[HSE06] Si vacancy with added 3 H near the interface of SiO2 on the polar faces of 4H-SiC, 3.2 Å into the 4H-SiC from interface 1, the Si face, (0001), of 4H-SiC against SiO2 (remark: one site in one model; not checked against measurements): total binding energy with respect to 3 isolated H atoms (positive = stable), with the charge state held at -1 = 12.43 eV, binding energy (positive if bound) relative to 3 free H atoms (Fermi level at the CBM of 4H-SiC) = 11.02 eV